LAK ΔSCF on r2SCAN geometries predicts that a Ga atom (neighbours O at 1.81, 1.85, 1.86 and 1.87 Å; nearest metal In at 3.11 Å) in amorphous In-Ga-Zn oxide (In:Ga:Zn = 10:1:1) (defect-free, quenched sample 5) (remark: not checked against measurements; a learned potential made the glass) has an EB(Ga 2p) − ⟨EB(Ga 2p, defect-free film)⟩ of 0.08 eV.